Simulation summary

Task: estimate the B3LYP-D4/C-PCM result for the aqueous cleavage of the Si-O bond of Si(CH3)F2-OSiH3 (a cluster model of a low-k organosilicate) by HF2⁻ (3 further explicit waters, etchant at 1 mol/L, associative path) (remark: this method missed its lab check; the vibrations don't confirm a saddle).
Answer: increase in Gibbs energy at 25 °C across the pair of points setting the barrier in ωB97M-V 67.7 kJ/mol